Computed values

Compound	Symmetry	lab value	Functional	Result
O3 V2	P1, #1	O3 V2 (monoclinic, C2/c): ordered moment = 1.2 μB (for V, antiferromagnetic phase)	HSE06	magnitude of the largest V magnetic moment within atomic spheres 1.54 Bohr magnetons
Ag2 F8 La1 Zn1	P-1, #2	-	HSE06	magnitude of the largest Ag magnetic moment within atomic spheres 0.33 Bohr magnetons
NiNbO4	I41md	-	HSE06	magnitude of the largest Ni magnetic moment within atomic spheres 1.04 Bohr magnetons
F5 Li3 Ni3 O3	Cm, #8	-	HSE06	magnitude of the largest Ni magnetic moment within atomic spheres 1.74 Bohr magnetons; magnitude of the largest O magnetic moment within atomic spheres 0.16 Bohr magnetons
F7 Rb3 Ta1	Cm, #8	-	HSE06	magnitude of the largest Ta magnetic moment within atomic spheres 0.42 Bohr magnetons
Fe1 Nb3 O24 P6	R3, #146	-	HSE06	magnitude of the largest Fe magnetic moment within atomic spheres 4.14 Bohr magnetons
La1 Ni2 O8 Sr3	Amm2, #38	-	HSE06	magnitude of the largest Ni magnetic moment within atomic spheres 0.90 Bohr magnetons; magnitude of the largest O magnetic moment within atomic spheres 0.11 Bohr magnetons
Cu1 F5 Rb3	P4/mbm, #127	-	HSE06	magnitude of the largest Cu magnetic moment within atomic spheres 0.78 Bohr magnetons
C2 Cr1 Fr1 O6	R-3, #148	-	HSE06	magnitude of the largest Cr magnetic moment within atomic spheres 2.49 Bohr magnetons
ZnNiCr4O8	Cm	-	HSE06	magnitude of the largest Cr magnetic moment within atomic spheres 2.46 Bohr magnetons; magnitude of the largest Ni magnetic moment within atomic spheres 1.68 Bohr magnetons
K3Li2AuF9	C2/m	-	HSE06	magnitude of the largest Au magnetic moment within atomic spheres 0.41 Bohr magnetons; magnitude of the largest F magnetic moment within atomic spheres 0.14 Bohr magnetons
inverse spinel NiFe2O4	Imma, #74	NiFe2O4 (Fd-3m): ordered moment = 4.73 μB (for Fe, octahedral site, neutron diffraction); NiFe2O4 (inverse spinel, Fd-3m): ordered moment = 2.22 μB (for Ni, octahedral B site, neutron diffraction)	HSE06	magnitude of the largest Fe magnetic moment within atomic spheres 4.01 Bohr magnetons; magnitude of the largest Ni magnetic moment within atomic spheres 1.67 Bohr magnetons